{"compound": "perovskite SrTaNO2", "space_group": "#140", "system": "under biaxial strain of -2.4% in the (001) plane", "method": "PET-MAD-S 1.6 (machine-learned potential)", "E_strain [meV/atom]": 17.06, "mean in-plane stress (negative in compression) [GPa]": -9.140}
{"compound": "SnSi3O8", "space_group": "#71", "system": "-3% (001) biaxial strain, out-of-plane dimension fixed", "method": "rigid-ion Morse (force field)", "E_strain [meV/atom]": 42.45, "mean in-plane stress (negative in compression) [GPa]": -26.39}